Computed values

According to DFT-PBEsol, C₂Si₂U₃ [I4/mmm, #139] (remark: without LO-TO splitting) has a highest Γ-point phonon frequency of 753 cm-1.
According to DFT-PBEsol, CrFrSe₂ [R3̄m, #166] (remark: without LO-TO splitting) has a highest Γ-point phonon frequency of 246 cm-1.